1. BaEu2(PO4)2 [No. 166]: r2SCAN meta-GGA calculated band gap 1.53 eV
2. C12H8CdN8S2 [P-1]: HSE06 hybrid DFT calculated band gap 4.26 eV
3. ThRhH4 [No. 11]: HSE06 hybrid DFT calculated band gap 0.00 eV
4. Tl3TiF6 [No. 71]: HSE06 hybrid DFT calculated band gap 2.02 eV